DFT results

## WSeTe, atomically thin sheet
r2SCAN+rVV10 results
conduction band minimum below the vacuum level: 3.4 eV

## ordered SnS1.5Se0.5, atomically thin sheet
DFT (PBE) results
remark: doubtful
conduction band minimum below the vacuum level: 5.2 eV

## ZrSSe, atomically thin sheet
MS2 results
remark: doubtful
conduction band minimum below the vacuum level: 5.1 eV

## Cu2TeS4, sheet
DFT (LDA) results
conduction band minimum below the vacuum level: 5.6 eV

## In2GaSb3Se9, atomically thin sheet
DFT (PBE) results
remark: doubtful
conduction band minimum below the vacuum level: 4.4 eV

## WS2, atomically thin sheet, strained +0.5% along both in-plane axes
DFT (PBE) results
conduction band minimum below the vacuum level: 4.0 eV

## ordered W0.5Mo0.5Te2, atomically thin sheet
LDA+SOC results
conduction band minimum below the vacuum level: 4.0 eV

## GeSb2Se2Te2, sheet
DFT (r2SCAN) results
conduction band minimum below the vacuum level: 4.6 eV

## PtZrTiS6, atomically thin sheet, strained +1.5% along both in-plane axes
RPBE results
conduction band minimum below the vacuum level: 5.2 eV

## Tl2O, atomically thin sheet, strained +1.5% along both in-plane axes
HSE06@PBE results
conduction band minimum below the vacuum level: 3.7 eV

## GaTe, atomically thin sheet
PBEsol+D3(BJ) results
conduction band minimum below the vacuum level: 3.6 eV

## CaAl2S4, sheet
DFT (PBEsol) results
conduction band minimum below the vacuum level: 3.7 eV

## CuI, atomically thin sheet, in-plane uniaxial ε = +3%, ⊥ shortest lattice translation
PBEsol+D3(BJ) results
conduction band minimum below the vacuum level: 2.6 eV

## ordered W0.5Mo0.5O3, atomically thin sheet, strained +0.8% along both in-plane axes
HSE06@PBE results
remark: doubtful
conduction band minimum below the vacuum level: 6.2 eV

## ordered PbS0.5Se0.5, atomically thin sheet
hybrid DFT (HSE06) results
remark: doubtful
conduction band minimum below the vacuum level: 2.8 eV

## Mg2SnSe6O, atomically thin sheet
DFT (PBE) results
remark: doubtful
conduction band minimum below the vacuum level: 4.5 eV

## PbSnCl4, atomically thin sheet, uniaxially strained by +4% along a shortest lattice vector, transverse dimensions unchanged
HSE06@PBE results
conduction band minimum below the vacuum level: 4.2 eV

## IrNbS4, sheet, on the lattice of TaNbS4
hybrid DFT (HSE06) results
conduction band minimum below the vacuum level: 4.5 eV

## ZrPtS2Se2, atomically thin sheet, lattice parameters set to ZrSnS2Se2 values
DFT (PBEsol) results
remark: doubtful
conduction band minimum below the vacuum level: 5.2 eV

## ordered Mo0.5W0.5S2, atomically thin sheet, strained +3% along both in-plane axes
DFT (PBEsol) results
conduction band minimum below the vacuum level: 4.5 eV

## BiInTe3, sheet
DFT (PBE) results
remark: doubtful
conduction band minimum below the vacuum level: 4.7 eV

## TiSnS4, atomically thin sheet, strained +3% along both in-plane axes
DFT (r2SCAN) results
conduction band minimum below the vacuum level: 6.4 eV

## SnBiSbTe4, atomically thin sheet, in-plane uniaxial ε = +3%, ⊥ shortest lattice translation
DFT (PBE) results
conduction band minimum below the vacuum level: 4.6 eV

## In2TeSe, sheet, -1% biaxial strain in its plane
HSE06@PBE results
remark: doubtful
conduction band minimum below the vacuum level: 4.0 eV

## PbI2, atomically thin sheet
DFT (LDA) results
conduction band minimum below the vacuum level: 4.3 eV

## CdTeMoO6, sheet, +0.5% biaxial strain in its plane
DFT (PBE) results
conduction band minimum below the vacuum level: 4.6 eV

## ordered Hf0.75Ti0.25Se2, atomically thin sheet, in-plane uniaxial ε = +0.5%, ⊥ shortest lattice translation
DFT (PBE) results
conduction band minimum below the vacuum level: 5.2 eV

## BiInSe3, sheet, +1.2% uniaxial strain in its plane, at right angles to a shortest lattice vector
HSE06@PBE results
conduction band minimum below the vacuum level: 4.9 eV

## SnO, atomically thin sheet
DFT (PBEsol) results
conduction band minimum below the vacuum level: 2.5 eV

## WMoSe4, sheet
PW91 results
conduction band minimum below the vacuum level: 3.7 eV

## YGe2SbS5, atomically thin sheet
HSE06@PBE results
remark: doubtful
conduction band minimum below the vacuum level: 4.6 eV

## GaSe, sheet
DFT (PBEsol) results
conduction band minimum below the vacuum level: 3.9 eV